Computed values

trigonal CaGa$_{2}$O$_{2}$Se$_{2}$ (#164) by r2SCAN+rVV10 → net magnetic moment μ 0.00 μB per atom